Computed values

Co3NiSiGe in Pm / WC / DOS near EF (about ±0.4 eV): 0.895 states/eV per atom / spin polarisation near the Fermi level: -26.79 % / largest atomic spin magnetic moment: 0.702 Bohr magnetons
HfNbC2 in P4/mmm, titanium dopant on a hafnium site, 1 in 8 / GGA-PBEsol / DOS near EF (about ±0.4 eV): 0.281 states/eV per atom
PtMoSe3Te in P3m1, Bi substituting for Te, 1 in 4 / rev-vdW-DF2 / DOS near EF (about ±0.4 eV): 0.526 states/eV per atom
ZrWS2 in Pmm2 / GGA-PBE / DOS near EF (about ±0.4 eV): 0.540 states/eV per atom / G_Hill: 88.73 GPa / Hill-averaged Young's modulus: 227.3 GPa / Poisson's ratio (Voigt–Reuss–Hill average): 0.281
Hf4Se5Te3 in Cm, P substituting for Se (site 3 of 5), 20% P / SCAN / DOS near EF (about ±0.4 eV): 0.266 states/eV per atom
Zr3Tl in Pm-3n / GGA-PBEsol / DOS near EF (about ±0.4 eV): 0.978 states/eV per atom
CuInAl in Amm2 / PBE+D3(BJ) / DOS near EF (about ±0.4 eV): 0.345 states/eV per atom
NbVN2 in Pmm2 / r2SCAN meta-GGA / DOS near EF (about ±0.4 eV): 0.147 states/eV per atom
Ba2CuHgS4 in P4/mmm / r²SCAN+SOC (remark: doubtful) / DOS near EF (about ±0.4 eV): 0.109 states/eV per atom
PbCdTe2 in R-3m, neutral cadmium on the tellurium site, 28-atom cell / GGA-PBEsol / DOS near EF (about ±0.4 eV): 0.256 states/eV per atom
TiNi2Al3 in P-3m1, neutral nickel vacancy, 24-atom cell / RPBE / DOS near EF (about ±0.4 eV): 0.754 states/eV per atom
Cu3Al4 in C2/m, gallium dopant on an aluminum site (next to 5 Al and 7 Cu), 1 in 20 / r2SCAN meta-GGA / DOS near EF (about ±0.4 eV): 0.322 states/eV per atom